Computed values

r2SCAN+rVV10 gives one Ne atom on free-standing graphene with a divacancy a ZPE correction (permeation TS minus free-gas reference) of 0.065 eV.
r2SCAN+rVV10 gives one CO2 molecule on free-standing monolayer h-BN with a four-atom hole (one N and its three neighbours) whose 6 rim atoms are replaced by O a ZPE correction (permeation TS minus free-gas reference) of 0.040 eV.
r2SCAN+rVV10 gives one CH4 molecule on free-standing graphene with a six-atom hole (one ring) whose 6 rim atoms each carry one H a ZPE correction (permeation TS minus free-gas reference) of 0.171 eV.
r2SCAN+rVV10 predicts that one He atom on free-standing monolayer 1H-WS2 with one S vacancy in the upper face has a ZPE correction (permeation TS minus free-gas reference) of 0.119 eV.
r2SCAN+rVV10 gives one He atom on free-standing pristine monolayer 1T-HfS2 (remark: bonds of the sheet break open) a ZPE correction (permeation TS minus free-gas reference) of 0.083 eV.
r2SCAN+rVV10 predicts that one O2 molecule on free-standing pristine hexagonal bilayer SiO2 has a ZPE correction (permeation TS minus free-gas reference) of 0.049 eV.
r2SCAN+rVV10 gives a pristine free-standing h-BN monolayer with one He atom on its surface a ZPE correction (permeation TS minus free-gas reference) of 0.214 eV.
r2SCAN+rVV10 predicts that one He atom on free-standing pristine monolayer 1H-MoS2 has a ZPE correction (permeation TS minus free-gas reference) of 0.095 eV.
r2SCAN+rVV10 predicts that one Kr atom on free-standing graphene with a ten-atom hole (two fused rings) whose 8 rim atoms each carry one H has a ZPE correction (permeation TS minus free-gas reference) of 0.013 eV.
r2SCAN+rVV10 predicts that one Xe atom on free-standing pristine graphene (remark: bonds of the sheet break open) has a ZPE correction (permeation TS minus free-gas reference) of 0.026 eV.
r2SCAN+rVV10 predicts that one Ar atom on free-standing graphene with a divacancy whose 4 rim atoms are replaced by N has a ZPE correction (permeation TS minus free-gas reference) of 0.043 eV.
r2SCAN+rVV10 predicts that one He atom on free-standing graphene with a divacancy has a ZPE correction (permeation TS minus free-gas reference) of 0.118 eV.
r2SCAN+rVV10 gives one He atom on unsupported pristine monolayer WSe2 in the 1H phase (remark: the top may be in a higher spin state) a ZPE correction (permeation TS minus free-gas reference) of 0.097 eV.
r2SCAN+rVV10 gives one Ar atom on free-standing monolayer 1H-MoS2 with one Mo vacancy a ZPE correction (permeation TS minus free-gas reference) of 0.027 eV.
r2SCAN+rVV10 gives one Kr atom on pristine 2D SiO2 (freestanding hexagonal bilayer) a ZPE correction (permeation TS minus free-gas reference) of 0.024 eV.
r2SCAN+rVV10 gives one H2 molecule on free-standing monolayer 1H-WSe2 with two Se vacancies, one in each face and as close as they can be (remark: the gas bonds to the opening on its way, and may stay there; the molecule splits and forms again on the way; the molecule can also react with the sheet) a ZPE correction (permeation TS minus free-gas reference) of 0.111 eV.
r2SCAN+rVV10 gives a pristine free-standing h-BN monolayer with one Ne atom on its surface (remark: bonds of the sheet break open) a ZPE correction (permeation TS minus free-gas reference) of 0.063 eV.